Simulation summary

According to r2SCAN meta-GGA, SrRhPF in P4/nmm has an electrons per atom (filled shells, Rh 4d) of 8.3, a band centre from the Fermi level (filled shells, Rh 4d) of -3.81 eV, an electrons per atom (filled shells, P 3p) of 3.8, a band centre from the Fermi level (filled shells, P 3p) of -4.51 eV, an electrons per atom (filled shells, F 2p) of 5.8 and a band centre from the Fermi level (filled shells, F 2p) of -6.92 eV.
At the r2SCAN meta-GGA level, FePt3Ga in C2/c shows an electrons per atom (filled shells, Ga 4p) of 2.4 and a band centre from the Fermi level (filled shells, Ga 4p) of -4.76 eV.